Relaxed structures from a DFT study of an N vacancy near the interface of Al2O3 on Al0.25Ga0.75N(0001)

They can include metastable forms and reference structures, such as a clean host or a free molecule. Learned potentials proposed many of the starting structures, and made any amorphous part.

A periodic cell (Al71Ga56H4N74O79, net moment 1 μB), relaxed in HSE06:
284
Lattice="11.4785 0 0 -0.4415 11.47 0 -0.3357 -0.4538 23.5157" pbc="T T T"
N 3.466 0.89 0.017
N 5.51 3.15 0.006
N 2.495 4.017 0.123
N 0.801 10.122 0.072
N 0.319 1.718 0.221
N 8.664 2.471 0.177
N 10.878 4.847 0.165
N 4.749 6.284 0.239
N 6.931 8.54 0.209
N 6.524 0.15 0.33
N 1.746 7.092 0.3
N 10.076 7.914 0.342
N 3.945 9.328 0.262
N 9.095 10.956 0.341
Al 5.15 1.445 0.727
Ga 2.16 2.193 0.729
Ga 7.238 3.822 0.735
Ga 10.43 3.045 0.788
Ga 4.303 4.467 0.772
Ga 1.19 5.275 0.824
Ga 6.7 6.603 0.843
Ga 2.565 10.631 0.768
Ga 10.942 11.362 0.82
Al 8.257 0.755 0.895
Ga 9.477 6.109 0.887
Al 3.514 7.566 0.866
Ga 0.38 8.384 0.87
Ga 8.662 9.109 0.916
Al 5.673 9.803 0.873
N 5.164 1.395 2.676
N 2.145 2.173 2.707
N 10.504 2.979 2.733
N 7.391 3.723 2.746
N 4.309 4.484 2.735
N 2.552 10.671 2.729
N 8.234 0.691 2.772
N 1.237 5.308 2.773
N 9.629 6.03 2.845
N 6.531 6.788 2.792
N 3.402 7.559 2.75
N 0.4 8.318 2.811
N 8.725 9.098 2.833
N 5.662 9.886 2.758
N 10.943 11.378 2.762
Al 6.496 0.182 3.343
Al 3.437 0.935 3.341
Ga 5.628 3.191 3.342
Ga 0.358 1.704 3.363
Ga 8.727 2.477 3.38
Ga 2.545 3.978 3.352
Ga 10.954 4.753 3.409
Ga 7.841 5.501 3.408
Ga 4.756 6.277 3.361
Al 1.684 7.05 3.387
Ga 10.077 7.826 3.414
Ga 6.956 8.575 3.419
Ga 3.868 9.366 3.355
Ga 0.809 10.126 3.408
Ga 9.157 10.898 3.401
N 6.519 0.179 5.247
N 3.403 0.899 5.26
N 0.312 1.723 5.322
N 8.785 2.474 5.338
N 5.64 3.212 5.299
N 2.543 3.977 5.306
N 4.794 6.312 5.324
N 1.666 7.037 5.287
N 3.84 9.388 5.307
N 10.933 4.704 5.368
N 7.816 5.542 5.355
N 10.04 7.849 5.362
N 6.99 8.565 5.373
N 0.826 10.132 5.353
N 9.171 10.842 5.356
Ga 8.284 0.679 5.934
Ga 5.174 1.426 5.908
Ga 2.096 2.193 5.949
Ga 7.414 3.729 5.932
Ga 4.318 4.507 5.9
Ga 9.612 6.03 5.935
Al 6.53 6.807 5.921
Ga 3.432 7.582 5.921
Ga 0.353 8.333 5.948
Al 8.735 9.091 5.945
Ga 5.633 9.869 5.919
Al 2.553 10.633 5.928
Ga 11.389 -0.079 5.968
Al 10.507 2.957 5.961
Ga 1.227 5.255 5.961
N 4.272 4.496 7.841
N 6.534 6.809 7.81
N 8.755 9.102 7.841
N 2.569 10.607 7.83
N -0.055 -0.051 7.926
N 8.286 0.704 7.893
N 5.162 1.442 7.86
N 2.061 2.227 7.927
N 10.503 2.904 7.871
N 7.439 3.699 7.884
N 1.257 5.227 7.938
N 9.624 6.014 7.878
N 3.436 7.623 7.876
N 0.354 8.317 7.897
N 5.587 9.877 7.868
Ga 5.627 3.234 8.441
Ga 4.76 6.298 8.418
Ga 6.963 8.619 8.443
Ga 6.504 0.191 8.506
Ga 3.397 0.92 8.509
Al 0.334 1.688 8.545
Al 8.752 2.448 8.462
Al 2.576 3.968 8.482
Ga 10.912 4.719 8.509
Ga 7.844 5.524 8.468
Ga 1.684 7.054 8.511
Ga 10.062 7.796 8.509
Al 3.86 9.379 8.471
Ga 0.813 10.096 8.54
Ga 9.198 10.888 8.506
N 8.782 2.472 10.344
N 4.771 6.277 10.339
N 5.604 3.267 10.377
N 2.657 3.976 10.392
N 7.814 5.537 10.418
N 6.941 8.698 10.379
N 3.858 9.414 10.369
N 6.468 0.204 10.469
N 3.37 0.887 10.478
N 0.308 1.678 10.494
N 10.882 4.699 10.482
N 1.699 7.028 10.485
N 10.066 7.762 10.456
N 0.854 10.044 10.506
N 9.219 10.886 10.454
Ga 7.407 3.716 10.907
Ga 1.241 5.198 10.887
Ga 5.126 1.508 11.017
Al 10.464 2.931 11.037
Al 4.386 4.559 10.984
Ga 6.507 6.865 10.957
Ga 3.5 7.597 10.97
Ga 8.751 9.108 10.998
Al 5.598 9.907 10.99
Ga 8.287 0.692 11.056
Ga 2.087 2.226 11.059
Ga 0.345 8.254 11.144
Al 2.557 10.599 11.109
Ga -0.055 -0.185 11.186
Ga 9.543 6.011 11.165
H 8.334 0.741 12.597
O 7.332 3.352 12.736
O 1.183 4.982 12.717
O 6.603 7.343 12.724
O 5.334 9.905 12.731
O 4.737 1.998 12.836
O 4.743 4.754 12.751
O 3.884 7.478 12.774
O 9.073 8.96 12.821
O 10.415 2.965 12.863
O 2.593 10.783 12.906
O 1.873 2.41 12.982
O 9.01 6.117 13
O 0.245 7.868 13.046
O -0.239 10.72 12.993
Al 8.162 7.646 13.549
Al 5.687 3.361 13.606
Al 8.758 2.825 13.723
Al 0.52 3.558 13.659
Al 5.328 8.292 13.691
Al 4.005 6.038 13.792
Al 0.853 6.366 13.775
Al 4.165 10.729 13.836
Al 10.579 9.182 13.943
Al 3.322 2.13 13.965
Al 1.143 11.14 14.188
O 8.701 1.273 14.634
O -0.35 5.336 14.575
O 2.423 6.167 14.649
O 6.973 8.562 14.746
O 5.548 0.388 14.822
O 4.132 3.498 14.82
Al 9.348 5.7 14.775
O 5.11 6.778 14.916
O 4.249 9.3 14.868
O 3.108 0.666 14.992
O 9.012 3.955 15.006
O 9.615 7.606 14.972
O 0.455 0.792 15.071
O 6.688 2.885 15.058
O 0.757 9.638 15.124
O 9.485 10.192 15.114
Al 10.182 0.441 15.26
Al 7.049 1.074 15.437
O 0.86 3.344 15.396
O 7.53 5.854 15.529
Al 8.011 9.545 15.829
Al 6.519 7.242 16.001
Al 7.496 4.125 16.124
Al -0.087 4.734 16.307
Al 4.518 0.742 16.358
Al 2.366 6.351 16.418
O 7.271 11.003 16.407
Al 4.302 3.834 16.547
Al 0.559 1.926 16.559
Al 4.04 9.026 16.558
O 2.524 8.099 16.74
O 10.327 1.272 16.785
O 9.771 5.697 16.754
Al 0.997 9.108 16.774
O 0.746 6.149 16.854
Al 9.659 7.487 16.88
O 6.153 1.325 17.04
O 7.997 8.174 16.962
O 3.805 2.25 17.14
O 5.895 4.388 17.139
O 5.323 7.95 17.228
O 3.25 5.09 17.283
O 10.808 8.793 17.297
O 3.955 10.653 17.306
O -0.202 3.413 17.544
O 8.5 3.694 17.604
Al 7.161 0.269 17.933
Al 9.61 2.377 17.936
O 1.511 1.335 18.015
Al 9.116 5.252 18.43
O 1.554 9.804 18.37
O 8.483 1.104 18.637
Al 3.223 2.229 18.815
O 9.71 7.1 18.812
Al 5.819 4.544 18.911
Al 5.066 7.591 18.951
Al 10.277 9.238 18.965
Al 1.514 -0.085 19.112
O 5.901 10.686 19.099
O 2.076 3.6 19.241
O 8.673 10.02 19.231
Al 4.076 10.565 19.224
O -0.65 10.949 19.191
Al 0.242 3.396 19.347
Al 2.921 5.217 19.261
O 4.645 5.92 19.26
O 3.732 8.726 19.272
O 10.608 4.861 19.446
O 7.48 5.159 19.364
O 1.67 6.556 19.37
O 3.391 0.522 19.471
O 10.526 2.09 19.492
O 4.76 3.234 19.528
Al 1.927 8.363 19.535
Al 9.824 0.412 19.586
Al -0.214 6.577 19.679
Al 7.104 9.584 19.747
O 6.496 7.987 19.831
O 0.091 8.425 19.946
O 1.568 -0.343 21.019
Al 7.59 5.082 21.125
O 6.687 2.03 21.177
O 0.5 3.594 21.235
O 3.088 5.03 21.186
O 3.963 10.528 21.196
O 9.239 0.551 21.308
O 3.363 2.209 21.405
Al 5.2 2.871 21.428
O 10.772 6.293 21.441
O 2.024 8.591 21.35
O 8.852 3.854 21.491
O 5.87 4.726 21.466
O 7.233 9.641 21.517
Al 3.164 0.38 21.556
O 7.992 6.758 21.643
O 4.804 7.555 21.603
O 10.001 9.204 21.629
Al 0.457 9.529 21.645
Al 8.268 2.07 21.808
Al 2.212 3.573 21.753
Al 10.546 4.506 21.789
Al 6.603 7.966 21.801
Al 4.492 5.813 21.907
Al 3.649 8.92 21.913
Al 9.612 7.463 22.046
Al 8.727 10.407 22.042
H -0.028 1.241 22.718
H 6.215 -0.328 22.822
H 1.383 6.667 22.796

A periodic cell (Al71Ga56H4N74O79, charge -1), relaxed in HSE06:
284
Lattice="11.4785 0 0 -0.4415 11.47 0 -0.3357 -0.4538 23.5157" pbc="T T T"
N 3.449 0.885 0.015
N 2.483 4.019 0.126
N 0.808 10.145 0.073
N 0.306 1.731 0.236
N 8.65 2.476 0.185
N 10.872 4.868 0.2
N 4.718 6.284 0.226
N 6.929 8.548 0.203
N 6.52 0.146 0.338
N 1.745 7.101 0.315
N 10.124 7.972 0.34
N 3.942 9.33 0.269
N 9.092 10.965 0.348
Al 5.137 1.432 0.717
Ga 2.154 2.199 0.729
Ga 7.166 3.873 0.7
Ga 10.407 3.066 0.801
Ga 4.314 4.474 0.753
Ga 1.186 5.282 0.836
Ga 6.87 6.478 0.839
Ga 2.567 10.632 0.772
Ga 10.937 11.37 0.822
Al 8.253 0.765 0.898
Ga 9.443 6.189 0.913
Al 3.524 7.557 0.865
Ga 0.401 8.406 0.877
Ga 8.657 9.097 0.912
Al 5.68 9.789 0.871
N 5.168 1.389 2.676
N 2.151 2.17 2.712
N 10.511 2.979 2.749
N 4.321 4.473 2.729
N 2.561 10.67 2.736
N 8.24 0.686 2.779
N 7.405 3.71 2.77
N 1.255 5.305 2.788
N 6.554 6.768 2.794
N 3.415 7.555 2.757
N 0.418 8.324 2.825
N 8.737 9.094 2.837
N 5.67 9.877 2.762
N 10.949 11.377 2.769
N 9.667 6.033 2.895
Al 6.502 0.176 3.338
Al 3.445 0.934 3.34
Ga 5.645 3.188 3.337
Ga 2.561 3.976 3.348
Ga 4.78 6.268 3.336
Ga 0.362 1.705 3.364
Ga 8.731 2.473 3.385
Ga 10.973 4.752 3.421
Ga 7.869 5.489 3.41
Al 1.698 7.048 3.39
Ga 10.093 7.829 3.424
Ga 6.967 8.553 3.402
Ga 3.879 9.36 3.352
Ga 0.818 10.129 3.411
Ga 9.16 10.892 3.398
N 6.526 0.175 5.249
N 3.411 0.895 5.264
N 0.322 1.718 5.33
N 5.646 3.206 5.306
N 2.554 3.972 5.311
N 4.804 6.307 5.32
N 1.676 7.034 5.296
N 3.848 9.384 5.311
N 8.796 2.465 5.353
N 10.949 4.695 5.388
N 7.828 5.535 5.37
N 10.052 7.853 5.378
N 6.999 8.559 5.372
N 0.835 10.132 5.361
N 9.179 10.839 5.361
Ga 8.291 0.674 5.933
Ga 5.182 1.423 5.905
Ga 2.105 2.19 5.947
Ga 7.423 3.724 5.927
Ga 4.328 4.504 5.895
Ga 9.625 6.027 5.93
Al 6.54 6.801 5.913
Ga 3.445 7.575 5.914
Al 8.74 9.088 5.944
Ga 5.643 9.862 5.911
Al 2.562 10.63 5.927
Ga -0.084 -0.082 5.967
Al 10.516 2.951 5.967
Ga 1.239 5.25 5.963
Ga 0.364 8.331 5.95
N 4.278 4.493 7.843
N 6.54 6.806 7.81
N 8.759 9.099 7.845
N 2.576 10.604 7.832
N -0.049 -0.055 7.931
N 8.291 0.699 7.897
N 5.168 1.439 7.863
N 2.067 2.224 7.932
N 10.51 2.899 7.88
N 7.444 3.694 7.888
N 1.265 5.224 7.945
N 9.632 6.011 7.881
N 3.444 7.62 7.876
N 0.362 8.315 7.902
N 5.593 9.874 7.867
Ga 5.633 3.231 8.438
Ga 4.767 6.295 8.415
Ga 6.967 8.616 8.439
Ga 6.509 0.186 8.504
Ga 3.403 0.917 8.508
Al 0.34 1.684 8.546
Al 8.757 2.444 8.461
Al 2.583 3.965 8.482
Ga 10.919 4.716 8.507
Ga 7.851 5.521 8.462
Ga 1.693 7.051 8.51
Ga 10.068 7.793 8.505
Al 3.867 9.375 8.467
Ga 0.819 10.094 8.539
Ga 9.203 10.885 8.504
N 8.784 2.468 10.346
N 4.775 6.274 10.339
N 5.606 3.265 10.377
N 2.661 3.973 10.394
N 7.817 5.534 10.417
N 6.944 8.696 10.378
N 3.862 9.412 10.368
N 6.47 0.202 10.47
N 3.373 0.884 10.479
N 0.311 1.675 10.497
N 10.885 4.696 10.484
N 1.703 7.026 10.487
N 10.07 7.759 10.457
N 0.858 10.041 10.507
N 9.222 10.883 10.454
Ga 7.409 3.713 10.905
Ga 1.245 5.196 10.885
Ga 5.129 1.506 11.017
Al 10.466 2.928 11.036
Al 4.389 4.556 10.983
Ga 6.511 6.863 10.955
Ga 3.504 7.595 10.967
Ga 8.754 9.105 10.995
Al 5.6 9.905 10.99
Ga 8.29 0.689 11.055
Ga 2.091 2.223 11.06
Ga 0.348 8.252 11.143
Al 2.56 10.596 11.108
Ga -0.052 -0.188 11.184
Ga 9.545 6.009 11.164
H 8.335 0.731 12.596
O 7.329 3.349 12.735
O 1.182 4.98 12.716
O 6.603 7.343 12.723
O 5.333 9.908 12.731
O 4.734 1.998 12.837
O 4.741 4.752 12.753
O 3.887 7.48 12.771
O 9.073 8.959 12.818
O 10.412 2.962 12.863
O 2.592 10.779 12.906
O 1.873 2.41 12.982
O 9.007 6.115 13
O 0.244 7.864 13.046
O -0.239 10.717 12.991
Al 8.162 7.646 13.548
Al 5.684 3.359 13.609
Al 8.754 2.826 13.724
Al 0.516 3.559 13.659
Al 5.329 8.294 13.692
Al 4.005 6.04 13.79
Al 0.849 6.362 13.776
Al 4.162 10.73 13.839
Al 10.577 9.18 13.944
Al 3.319 2.13 13.969
Al 1.139 11.14 14.188
O 8.694 1.272 14.629
O -0.357 5.327 14.566
O 2.423 6.168 14.641
O 6.971 8.564 14.742
O 5.543 0.392 14.824
O 4.134 3.493 14.826
Al 9.342 5.699 14.779
O 5.11 6.781 14.912
O 4.25 9.301 14.869
O 3.104 0.663 14.99
O 9.004 3.955 15.005
O 9.613 7.607 14.969
O 0.449 0.793 15.064
O 6.685 2.885 15.06
O 0.749 9.637 15.121
O 9.479 10.194 15.108
Al 10.177 0.443 15.256
Al 7.045 1.074 15.44
O 0.863 3.344 15.392
O 7.522 5.853 15.529
Al 8.008 9.546 15.828
Al 6.516 7.244 16.004
Al 7.487 4.125 16.131
Al -0.091 4.736 16.305
Al 4.514 0.745 16.367
Al 2.365 6.354 16.411
O 7.266 11.004 16.405
Al 0.556 1.927 16.559
Al 4.299 3.831 16.558
Al 4.037 9.027 16.561
O 9.765 5.7 16.745
O 2.521 8.102 16.727
O 10.32 1.278 16.775
O 0.737 6.165 16.824
Al 0.99 9.105 16.773
Al 9.657 7.49 16.883
O 6.152 1.324 17.041
O 7.991 8.171 16.954
O 3.798 2.247 17.147
O 5.892 4.383 17.153
O 5.319 7.95 17.227
O 3.24 5.089 17.268
O 10.798 8.803 17.291
O 3.953 10.653 17.302
O -0.206 3.412 17.534
O 8.499 3.697 17.6
Al 7.161 0.268 17.937
Al 9.61 2.382 17.933
O 1.502 1.325 18.001
Al 9.107 5.259 18.428
O 1.545 9.801 18.363
O 8.483 1.11 18.63
Al 3.224 2.235 18.835
O 9.701 7.112 18.801
Al 5.814 4.546 18.938
Al 5.059 7.593 18.957
Al 10.268 9.243 18.967
Al 1.509 -0.085 19.105
O 5.896 10.688 19.098
O 2.059 3.607 19.22
O 4.631 5.923 19.24
O 8.661 10.026 19.206
Al 4.071 10.565 19.23
O -0.658 10.954 19.186
Al 2.911 5.218 19.266
O 3.722 8.73 19.257
Al 0.23 3.414 19.351
O 10.61 4.879 19.407
O 7.483 5.161 19.367
O 1.662 6.56 19.357
O 3.385 0.514 19.455
O 10.525 2.096 19.486
O 4.745 3.23 19.524
Al 1.919 8.365 19.537
Al 9.818 0.42 19.589
Al -0.225 6.582 19.68
Al 7.102 9.584 19.748
O 6.494 7.989 19.823
O 0.085 8.424 19.938
O 1.559 -0.343 21.008
Al 7.586 5.088 21.137
O 6.689 2.052 21.158
O 0.484 3.622 21.233
O 3.08 5.028 21.172
O 3.95 10.528 21.193
O 9.232 0.559 21.305
O 2.017 8.595 21.349
O 3.314 2.205 21.366
Al 5.187 2.864 21.442
O 5.852 4.734 21.423
O 10.758 6.293 21.434
O 8.857 3.865 21.497
O 7.235 9.648 21.51
Al 3.146 0.381 21.562
O 7.994 6.771 21.636
O 4.796 7.561 21.585
O 10 9.223 21.611
Al 0.451 9.538 21.654
Al 8.259 2.084 21.825
Al 2.195 3.582 21.763
Al 10.538 4.518 21.841
Al 6.598 7.972 21.82
Al 4.48 5.818 21.92
Al 3.644 8.919 21.924
Al 9.614 7.476 22.056
Al 8.722 10.417 22.052
H -0.046 1.257 22.732
H 6.219 -0.337 22.831
H 1.385 6.67 22.812
N 5.114 2.649 23.475

A periodic cell (Al71Ga56H4N74O79, charge -2, net moment 1 μB), relaxed in HSE06:
284
Lattice="11.4785 0 0 -0.4415 11.47 0 -0.3357 -0.4538 23.5157" pbc="T T T"
N 3.45 0.884 0.006
N 2.482 4.019 0.119
N 0.808 10.144 0.064
N 0.307 1.732 0.224
N 8.652 2.474 0.176
N 10.872 4.87 0.192
N 4.718 6.285 0.217
N 6.93 8.552 0.194
N 6.52 0.147 0.328
N 1.746 7.101 0.306
N 10.126 7.974 0.332
N 3.944 9.33 0.262
N 9.092 10.964 0.341
Al 5.138 1.432 0.713
Ga 2.154 2.198 0.725
Ga 7.168 3.873 0.694
Ga 4.313 4.475 0.748
Ga 10.408 3.066 0.795
Ga 1.186 5.284 0.832
Ga 6.878 6.477 0.835
Ga 2.567 10.632 0.768
Ga 10.938 11.371 0.817
Al 8.253 0.764 0.893
Ga 9.445 6.193 0.911
Al 3.526 7.557 0.859
Ga 0.403 8.407 0.873
Ga 8.658 9.097 0.909
Al 5.682 9.79 0.867
N 5.17 1.389 2.666
N 2.152 2.169 2.703
N 10.512 2.979 2.739
N 4.322 4.473 2.719
N 3.416 7.555 2.747
N 2.562 10.67 2.728
N 8.239 0.686 2.77
N 7.406 3.711 2.757
N 1.256 5.306 2.779
N 6.556 6.767 2.784
N 0.42 8.324 2.817
N 8.738 9.094 2.829
N 5.672 9.877 2.754
N 10.95 11.377 2.76
N 9.669 6.034 2.887
Al 6.502 0.175 3.335
Al 3.446 0.934 3.337
Ga 5.646 3.189 3.334
Ga 2.563 3.975 3.345
Ga 4.782 6.267 3.334
Ga 3.88 9.36 3.35
Ga 0.364 1.705 3.361
Ga 8.732 2.474 3.381
Ga 10.974 4.751 3.418
Ga 7.87 5.488 3.41
Al 1.7 7.049 3.387
Ga 10.095 7.829 3.423
Ga 6.969 8.552 3.4
Ga 0.819 10.13 3.41
Ga 9.16 10.892 3.396
N 6.527 0.174 5.242
N 3.413 0.894 5.257
N 0.322 1.719 5.323
N 8.797 2.466 5.344
N 5.648 3.206 5.299
N 2.557 3.972 5.302
N 4.806 6.306 5.313
N 1.677 7.035 5.287
N 3.849 9.384 5.304
N 10.949 4.695 5.381
N 7.829 5.535 5.365
N 10.053 7.853 5.373
N 7.001 8.558 5.366
N 0.837 10.133 5.356
N 9.179 10.838 5.355
Ga 8.292 0.675 5.933
Ga 5.183 1.423 5.906
Ga 2.107 2.191 5.946
Ga 7.424 3.723 5.929
Ga 4.33 4.504 5.896
Ga 9.627 6.027 5.933
Al 6.54 6.801 5.914
Ga 3.446 7.575 5.916
Al 8.741 9.088 5.943
Ga 5.644 9.862 5.912
Al 2.564 10.63 5.926
Ga -0.084 -0.081 5.968
Al 10.516 2.951 5.963
Ga 1.242 5.25 5.962
Ga 0.366 8.331 5.952
N 4.279 4.493 7.842
N 6.54 6.806 7.809
N 8.759 9.101 7.842
N 2.579 10.603 7.829
N -0.049 -0.052 7.93
N 8.29 0.701 7.896
N 5.169 1.44 7.862
N 2.068 2.225 7.929
N 10.507 2.898 7.874
N 7.446 3.695 7.889
N 1.269 5.224 7.94
N 9.634 6.011 7.881
N 3.446 7.622 7.876
N 0.363 8.316 7.902
N 5.594 9.874 7.867
Ga 5.635 3.232 8.442
Ga 4.767 6.296 8.418
Ga 6.968 8.616 8.441
Ga 6.51 0.187 8.506
Ga 3.404 0.917 8.509
Al 0.34 1.688 8.546
Al 8.758 2.444 8.462
Al 2.583 3.966 8.485
Ga 10.923 4.714 8.51
Ga 7.853 5.522 8.466
Ga 1.693 7.05 8.514
Ga 10.069 7.793 8.51
Al 3.867 9.376 8.469
Ga 0.82 10.095 8.542
Ga 9.204 10.886 8.506
N 8.785 2.467 10.348
N 4.777 6.275 10.344
N 5.61 3.265 10.384
N 2.667 3.972 10.399
N 7.819 5.536 10.423
N 6.943 8.697 10.382
N 3.864 9.413 10.372
N 6.474 0.201 10.474
N 3.376 0.882 10.483
N 0.31 1.678 10.498
N 10.886 4.692 10.488
N 1.703 7.023 10.494
N 10.069 7.76 10.463
N 0.86 10.042 10.513
N 9.223 10.883 10.458
Ga 7.413 3.715 10.909
Ga 1.245 5.191 10.889
Ga 5.13 1.504 11.021
Al 10.467 2.928 11.037
Al 4.391 4.558 10.986
Ga 6.512 6.864 10.956
Ga 3.502 7.594 10.971
Ga 8.755 9.105 10.996
Al 5.601 9.906 10.99
Ga 8.293 0.688 11.055
Ga 2.091 2.221 11.057
Ga 0.349 8.251 11.149
Al 2.561 10.597 11.113
Ga -0.049 -0.186 11.187
Ga 9.549 6.007 11.172
H 8.333 0.742 12.597
O 7.332 3.35 12.744
O 1.179 4.973 12.726
O 6.598 7.343 12.728
O 5.338 9.904 12.735
O 4.74 1.999 12.848
O 4.744 4.753 12.761
O 3.884 7.48 12.779
O 9.066 8.964 12.826
O 10.414 2.958 12.871
O 2.594 10.783 12.916
O 1.874 2.402 12.991
O 8.995 6.117 13.016
O -0.241 10.716 13.004
O 0.237 7.869 13.065
Al 8.156 7.649 13.549
Al 5.686 3.363 13.611
Al 8.76 2.828 13.725
Al 0.524 3.543 13.656
Al 5.324 8.29 13.691
Al 3.999 6.037 13.795
Al 0.843 6.361 13.776
Al 4.167 10.727 13.836
Al 10.575 9.184 13.942
Al 3.324 2.131 13.972
Al 1.14 11.145 14.19
O 8.692 1.276 14.638
O -0.363 5.343 14.584
O 2.416 6.167 14.65
O 5.542 0.387 14.829
O 4.131 3.497 14.834
Al 9.336 5.704 14.784
O 6.966 8.562 14.75
O 5.104 6.778 14.921
O 4.248 9.299 14.871
O 3.101 0.673 15.005
O 9.001 3.956 15.013
O 9.6 7.612 14.982
O 0.448 0.799 15.068
O 6.678 2.885 15.07
O 0.758 9.65 15.134
O 9.479 10.195 15.117
Al 10.177 0.444 15.255
Al 7.041 1.076 15.441
O 0.855 3.347 15.397
O 7.516 5.851 15.549
Al 8.007 9.544 15.829
Al 6.51 7.244 16.008
Al 7.483 4.123 16.138
Al -0.096 4.736 16.307
Al 4.506 0.744 16.366
Al 2.358 6.349 16.418
O 7.263 11.002 16.406
Al 0.553 1.927 16.56
Al 4.299 3.83 16.563
Al 4.032 9.024 16.561
O 2.516 8.097 16.736
O 10.319 1.272 16.78
O 9.761 5.704 16.757
Al 0.991 9.11 16.778
O 0.74 6.146 16.858
Al 9.65 7.494 16.885
O 6.146 1.321 17.045
O 7.986 8.178 16.966
O 3.797 2.248 17.157
O 5.891 4.378 17.165
O 5.315 7.951 17.231
O 3.243 5.09 17.277
O 10.801 8.798 17.297
O 3.95 10.65 17.303
O -0.214 3.409 17.536
O 8.496 3.695 17.607
Al 7.158 0.266 17.935
Al 9.609 2.381 17.933
O 1.496 1.326 18.006
Al 9.105 5.258 18.432
O 1.548 9.803 18.368
O 8.48 1.109 18.629
Al 3.225 2.236 18.843
O 9.701 7.121 18.811
Al 5.814 4.546 18.946
Al 5.058 7.592 18.959
Al 10.265 9.234 18.972
Al 1.507 -0.085 19.107
O 5.895 10.685 19.096
O 2.057 3.607 19.218
O 4.631 5.923 19.245
O 8.659 10.027 19.201
Al 4.069 10.564 19.226
O -0.66 10.948 19.187
Al 0.228 3.412 19.348
Al 2.911 5.218 19.262
O 3.723 8.729 19.258
O 10.608 4.879 19.408
O 7.483 5.164 19.37
O 1.666 6.561 19.365
O 3.385 0.512 19.453
O 10.522 2.094 19.487
O 4.744 3.229 19.53
Al 1.922 8.365 19.537
Al 9.817 0.416 19.584
Al -0.221 6.581 19.677
Al 7.102 9.581 19.741
O 6.497 7.986 19.819
O 0.09 8.424 19.94
O 1.559 -0.343 21.005
O 6.691 2.054 21.149
Al 7.587 5.087 21.14
O 0.482 3.62 21.228
O 3.08 5.026 21.168
O 3.952 10.528 21.189
O 9.229 0.556 21.298
O 2.021 8.598 21.347
O 3.308 2.203 21.357
Al 5.188 2.863 21.442
O 5.851 4.735 21.414
O 10.76 6.294 21.431
O 8.858 3.864 21.492
O 7.234 9.648 21.502
Al 3.146 0.379 21.56
O 7.995 6.771 21.632
O 4.797 7.561 21.577
O 9.996 9.221 21.6
Al 0.452 9.537 21.65
Al 8.26 2.082 21.82
Al 2.194 3.581 21.759
Al 10.539 4.519 21.837
Al 6.599 7.973 21.817
Al 4.479 5.818 21.914
Al 3.647 8.921 21.921
Al 8.72 10.416 22.047
Al 9.615 7.475 22.051
H -0.044 1.256 22.721
H 6.218 -0.337 22.821
H 1.386 6.67 22.803
N 5.112 2.649 23.464
